| crystal | case | theory | remark | result |
|---|---|---|---|---|
| a-Al2O3 with a surface OH coverage of 7.2 per nm² | reaction O-H* + Mo(NtBu)2(NMe2)2 → O-Mo(NtBu)2(NMe2)* + HNMe2 (Mo(NtBu)2(NMe2)2 = bis(tert-butylimido)bis(dimethylamido)molybdenum) at a full inhibitor layer of acetylacetone (enol) (bound by Hacac + OH* → C5H7O2* + H2O; 3.6 per nm²), less one molecule per cell,, 1.11 nm² cell | r²SCAN+rVV10 | one patch of a glass that a learned potential made; the slab has a lower form | q_Bader of the reacting O atom at the transition state -1.46 e; q_Bader of the reacting H atom at the transition state 0.53 e; q_Bader of the reacting Mo atom at the transition state 2.31 e; q_Bader of the reacting N atom at the transition state -1.20 e |
| (101)-oriented α-cristobalite SiO2 capped with 4.9 OCH3 per nm² of surface | reaction SiMe3(NMe2) → SiMe3* + NMe2* (opening one of the surface's Si-O bonds; SiMe3(NMe2) = (dimethylamino)trimethylsilane), 1.63 nm² cell | r²SCAN+rVV10 | - | q_Bader of the reacting O atom at the transition state -1.68 e; q_Bader of the reacting N atom at the transition state -1.48 e |